Calculated properties

At the r²SCAN level, a Zn atom (bonded to 4 O; 3.26 Å from the defect) at interstitial H (charge +1; as a hydroxyl; nearest metals Zn at 2.2 Å, Zn at 2.4 Å, Ga at 2.4 Å, In at 2.7 Å and Zn at 2.8 Å) in amorphous In-Ga-Zn-O (In:Ga:Zn = 1:3:6) (remark: not checked against measurements; a learned potential made the glass; without the cell's charged background, about 0.2 eV higher per unit of positive charge; with the core hole its sign may differ) shows a Zn 1s BE shift (initial state only) vs. mean Zn BE of the defect-free film of -0.03 eV and an initial-state Zn 1s core-level shift (CLS) from the same atom's binding energy in the pristine structure of -0.01 eV. According to r²SCAN, a Zn atom (bonded to 5 O; 3.50 Å from the defect) at an O vacancy holding two H (charge +2; as one H on metal and a hydroxyl; the missing O was bonded to 1 In, 1 Ga and 1 Zn; nearest metals Ga at 2.1 Å, Zn at 2.2 Å, In at 2.7 Å, Ga at 2.8 Å and Zn at 3.1 Å) in amorphous In-Ga-Zn oxide (In:Ga:Zn = 1:4:1) (remark: not checked against measurements; a learned potential made the glass; without the cell's charged background, about 0.2 eV higher per unit of positive charge; with the core hole its sign may differ) has a Zn 1s BE shift (initial state only) vs. mean Zn BE of the defect-free film of 0.18 eV and an initial-state Zn 1s core-level shift (CLS) from the same atom's binding energy in the pristine structure of 0.29 eV. At the r²SCAN level, a Zn atom (bonded to 4 O; 3.74 Å from the defect) at interstitial H (charge -1; as H on metal; nearest metals Zn at 1.6 Å, Zn at 1.7 Å, Zn at 2.4 Å, Zn at 2.4 Å and Zn at 3.0 Å) in a-Ga-Zn-O (cation ratio Ga:Zn = 1:5) (remark: not checked against measurements; a learned potential made the glass; usually not the lowest form at this charge; without the cell's charged background, about 0.2 eV higher per unit of positive charge; with the core hole its sign may differ) shows a Zn 1s BE shift (initial state only) vs. mean Zn BE of the defect-free film of 0.10 eV and an initial-state Zn 1s core-level shift (CLS) from the same atom's binding energy in the pristine structure of -0.02 eV. At the r²SCAN level, a Zn atom (bonded to 4 O; 3.67 Å from the defect) at an O vacancy holding one H (charge -1; as H on metal; the missing O was bonded to 4 In; nearest metals In at 1.7 Å, In at 2.4 Å, In at 2.4 Å, In at 2.8 Å and Zn at 3.4 Å) in amorphous In-Zn oxide (In:Zn = 5:1) (remark: not checked against measurements; a learned potential made the glass; metals trap two of the electrons, and in HSE06 such forms are almost never as stable as charge +1; without the cell's charged background, about 0.2 eV higher per unit of positive charge; with the core hole its sign may differ) shows a Zn 1s BE shift (initial state only) vs. mean Zn BE of the defect-free film of -0.06 eV and an initial-state Zn 1s core-level shift (CLS) from the same atom's binding energy in the pristine structure of -0.13 eV. At the r²SCAN level, a Zn atom (bonded to 4 O; 4.00 Å from the defect) at an O vacancy with one H 4.2 Å away (charge -1; as H on metal; the missing O was bonded to 1 In and 3 Zn; the metals nearest to the vacant site are Ga at 1.5 Å, In at 1.8 Å, Zn at 2.5 Å, Zn at 2.6 Å and Zn at 3.3 Å) in amorphous In-Ga-Zn-O (In:Ga:Zn = 1:1:4) (remark: not checked against measurements; a learned potential made the glass; metals trap two of the electrons, and in HSE06 such forms are almost never as stable as charge +1; without the cell's charged background, about 0.2 eV higher per unit of positive charge; with the core hole its sign may differ) shows a Zn 1s BE shift (initial state only) vs. mean Zn BE of the defect-free film of 0.20 eV and an initial-state Zn 1s core-level shift (CLS) from the same atom's binding energy in the pristine structure of -0.12 eV. According to r²SCAN, a Zn atom (bonded to 4 O; 3.14 Å from the defect) at interstitial H (charge -1; as H on metal; nearest metals Zn at 1.6 Å, Zn at 1.9 Å, In at 2.2 Å, Zn at 3.0 Å and Zn at 3.1 Å) in a-In-Zn-O (cation ratio In:Zn = 1:3) (remark: not checked against measurements; a learned potential made the glass; usually not the lowest form at this charge; without the cell's charged background, about 0.2 eV higher per unit of positive charge; with the core hole its sign may differ) has a Zn 1s BE shift (initial state only) vs. mean Zn BE of the defect-free film of -0.18 eV and an initial-state Zn 1s core-level shift (CLS) from the same atom's binding energy in the pristine structure of 0.03 eV. At the r²SCAN level, a Zn atom (bonded to 4 O; 2.49 Å from the defect) at interstitial H (charge -1; as a hydroxyl; nearest metals Zn at 2.5 Å, Zn at 2.6 Å, Zn at 2.6 Å, Ga at 2.7 Å and In at 2.7 Å) in amorphous In-Ga-Zn-O (In:Ga:Zn = 2:1:3) (remark: not checked against measurements; a learned potential made the glass; it may ionize in a larger cell; metals trap two of the electrons, and in HSE06 such forms are almost never as stable as charge +1; without the cell's charged background, about 0.2 eV higher per unit of positive charge; with the core hole its sign may differ) shows a Zn 1s BE shift (initial state only) vs. mean Zn BE of the defect-free film of -0.02 eV and an initial-state Zn 1s core-level shift (CLS) from the same atom's binding energy in the pristine structure of -0.28 eV. At the r²SCAN level, a Zn atom (bonded to 4 O; 3.12 Å from the defect) at interstitial H (charge -1; as a hydroxyl; nearest metals Zn at 2.3 Å, Zn at 2.3 Å, Zn at 2.5 Å, Zn at 2.5 Å and In at 2.6 Å) in amorphous In-Zn oxide (In:Zn = 1:5) (remark: not checked against measurements; a learned potential made the glass; it may ionize in a larger cell; metals trap two of the electrons, and in HSE06 such forms are almost never as stable as charge +1; without the cell's charged background, about 0.2 eV higher per unit of positive charge; with the core hole its sign may differ) shows a Zn 1s BE shift (initial state only) vs. mean Zn BE of the defect-free film of 0.07 eV and an initial-state Zn 1s core-level shift (CLS) from the same atom's binding energy in the pristine structure of 0.00 eV. At the r²SCAN level, a Zn atom (bonded to 3 O; to 4 O without the defect; 2.26 Å from the defect) at an O vacancy (charge 0; the missing O was bonded to 1 Ga and 3 Zn; nearest metals Ga at 1.4 Å, Zn at 1.7 Å, Zn at 1.7 Å, Zn at 2.3 Å and Zn at 3.3 Å) in amorphous In-Ga-Zn oxide (In:Ga:Zn = 1:1:2) (remark: not checked against measurements; a learned potential made the glass; with the core hole its sign may differ) shows a Zn 1s BE shift (initial state only) vs. mean Zn BE of the defect-free film of 0.89 eV and an initial-state Zn 1s core-level shift (CLS) from the same atom's binding energy in the pristine structure of 0.79 eV. According to r²SCAN, a Zn atom (bonded to 4 O; 3.63 Å from the defect) at an O vacancy (charge 0; the missing O was bonded to 1 Ga and 2 Zn; nearest metals Ga at 1.5 Å, Zn at 1.5 Å, Zn at 1.9 Å, Ga at 3.0 Å and Zn at 3.3 Å) in a-Ga-Zn-O (cation ratio Ga:Zn = 1:2) (remark: not checked against measurements; a learned potential made the glass; with the core hole its sign may differ) has a Zn 1s BE shift (initial state only) vs. mean Zn BE of the defect-free film of -0.29 eV and an initial-state Zn 1s core-level shift (CLS) from the same atom's binding energy in the pristine structure of 0.01 eV. According to r²SCAN, a Zn atom (bonded to 4 O; to 5 O without the defect; 2.33 Å from the defect) at an O vacancy with one H 3.7 Å away (charge -1; as H on metal; the missing O was bonded to 1 In, 1 Ga and 2 Zn; the metals nearest to the vacant site are Zn at 1.6 Å, In at 2.0 Å, In at 2.2 Å, Zn at 2.3 Å and Ga at 3.0 Å) in amorphous In-Ga-Zn oxide (In:Ga:Zn = 4:2:3) (remark: not checked against measurements; a learned potential made the glass; it may ionize in a larger cell; metals trap two of the electrons, and in HSE06 such forms are almost never as stable as charge +1; without the cell's charged background, about 0.2 eV higher per unit of positive charge; with the core hole its sign may differ) has a Zn 1s BE shift (initial state only) vs. mean Zn BE of the defect-free film of 0.49 eV and an initial-state Zn 1s core-level shift (CLS) from the same atom's binding energy in the pristine structure of 0.40 eV. At the r²SCAN level, a Zn atom (bonded to 4 O; 3.53 Å from the defect) at an O vacancy holding two H (charge 0; as two H on metals; the missing O was bonded to 3 Ga; nearest metals Ga at 1.7 Å, Ga at 1.9 Å, Ga at 2.3 Å, Ga at 3.3 Å and Ga at 3.4 Å) in amorphous Ga-Zn oxide (Ga:Zn = 5:1) (remark: not checked against measurements; a learned potential made the glass; with the core hole its sign may differ) shows a Zn 1s BE shift (initial state only) vs. mean Zn BE of the defect-free film of 0.37 eV and an initial-state Zn 1s core-level shift (CLS) from the same atom's binding energy in the pristine structure of 0.03 eV. According to r²SCAN, a Zn atom (bonded to 4 O; to 5 O without the defect; 2.15 Å from the defect) at an O vacancy with one H 2.3 Å away (charge -1; as H on metal; the missing O was bonded to 1 In and 3 Zn; the metals nearest to the vacant site are In at 1.9 Å, Zn at 2.0 Å, Zn at 2.2 Å, Zn at 2.2 Å and In at 3.0 Å) in a-In-Zn-O (cation ratio In:Zn = 1:1) (remark: not checked against measurements; a learned potential made the glass; it may ionize in a larger cell; metals trap two of the electrons, and in HSE06 such forms are almost never as stable as charge +1; without the cell's charged background, about 0.2 eV higher per unit of positive charge; with the core hole its sign may differ) has a Zn 1s BE shift (initial state only) vs. mean Zn BE of the defect-free film of 0.27 eV and an initial-state Zn 1s core-level shift (CLS) from the same atom's binding energy in the pristine structure of 0.47 eV. At the r²SCAN level, a Zn atom (bonded to 4 O; to 5 O without the defect; 2.23 Å from the defect) at interstitial H (charge +1; as a hydroxyl; nearest metals Zn at 2.2 Å, In at 2.5 Å, In at 2.7 Å, Zn at 2.8 Å and Zn at 2.9 Å) in a-In-Zn-O (cation ratio In:Zn = 1:2) (remark: not checked against measurements; a learned potential made the glass; without the cell's charged background, about 0.2 eV higher per unit of positive charge; with the core hole its sign may differ) shows a Zn 1s BE shift (initial state only) vs. mean Zn BE of the defect-free film of -0.14 eV and an initial-state Zn 1s core-level shift (CLS) from the same atom's binding energy in the pristine structure of 0.03 eV. At the r²SCAN level, a Zn atom (bonded to 4 O; 3.20 Å from the defect) at interstitial H (charge -1; as a hydroxyl; nearest metals In at 2.6 Å, In at 2.8 Å, In at 2.8 Å, In at 2.8 Å and In at 3.2 Å) in a-In-Zn-O (cation ratio In:Zn = 2:1) (remark: not checked against measurements; a learned potential made the glass; it may ionize in a larger cell; metals trap two of the electrons, and in HSE06 such forms are almost never as stable as charge +1; includes a lasting rearrangement of the glass; without the cell's charged background, about 0.2 eV higher per unit of positive charge; with the core hole its sign may differ) shows a Zn 1s BE shift (initial state only) vs. mean Zn BE of the defect-free film of -0.15 eV and an initial-state Zn 1s core-level shift (CLS) from the same atom's binding energy in the pristine structure of -0.03 eV. At the r²SCAN level, a Zn atom (bonded to 5 O; 3.39 Å from the defect) at an O vacancy (charge 0; the missing O was bonded to 3 In; nearest metals In at 1.8 Å, In at 2.0 Å, In at 2.5 Å, Zn at 3.4 Å and Ga at 3.5 Å) in amorphous In-Ga-Zn oxide (In:Ga:Zn = 2:3:1) (remark: not checked against measurements; a learned potential made the glass; with the core hole its sign may differ) shows a Zn 1s BE shift (initial state only) vs. mean Zn BE of the defect-free film of -0.44 eV and an initial-state Zn 1s core-level shift (CLS) from the same atom's binding energy in the pristine structure of 0.17 eV.